Computed values

formula & space group & case & functional & energy relative to the unstrained cell [meV/atom] & mean in-plane stress, positive in tension [GPa] \\
\hline
MgPb2S2Se & Imm2 & +1% biaxial strain in the (100) plane & MACE-MPA-0 (machine-learned potential) & 1.524 & 0.953 \\